Computed values

clean (100)-oriented TiN surface, reaction [C4H9S]* + Ru(acac)2(CO)2 → [C4H9S]Ru(acac)2(CO)* + CO (Ru(acac)2(CO)2 = bis(acetylacetonato)dicarbonylruthenium) at a full inhibitor layer of butanethiol (bound by BuSH → C4H9S* + ½ H2; 5.6 per nm²), less one molecule per cell,, A = 1.78 nm², P = 10 Pa
functional: transition-state theory on optB88-vdW//r2SCAN+rVV10
remark: not checked against measurements; a higher saddle may lie on the way; a structure isn't fully relaxed; from a constrained structure, not a true saddle; the products lie above the transition state; the reference layer relaxed to a lower form; with estimated vibrations
log10 γ (γ = reaction probability per collision) at 250 °C: -33.9

0.50 ML O/Mo(110) in the (2×1) phase (3-fold hollow sites), reaction MoCl5 → MoCl4* + Cl* at a full inhibitor layer of (dimethylamino)trimethylsilane (bound by SiMe3(NMe2) → SiC3H9* + C2H6N*; 1.1 per nm²), A = 1.82 nm², P = 10 Pa
functional: transition-state theory on rev-vdW-DF2//r2SCAN+rVV10
remark: not checked against measurements; an upper limit; the inhibitors move aside, over an unknown barrier; with estimated vibrations
log10 γ (γ = reaction probability per collision) at 400 °C: 0.0